DFT results

With PBEsol, we obtain for ordered Lu₂P₀.₅As₀.₅Bi (space group P2/m) a softest optical mode frequency at q = 0 (negative if unstable) of 54.53 cm-1.
With MACE-MPA-0 (machine-learned potential), we obtain for Y4AgZn (space group P4/mmm) a softest optical mode frequency at q = 0 (negative if unstable) of 55.93 cm-1.
Calculations on Cu₂CdSnSTe₃ (space group Cm) (at 1.5 GPa) with r2SCAN yield a softest optical mode frequency at q = 0 (negative if unstable) of 45.04 cm-1.
With PBEsol, we obtain for HfNiCuIn (space group F-43m) a softest optical mode frequency at q = 0 (negative if unstable) of 131.6 cm-1.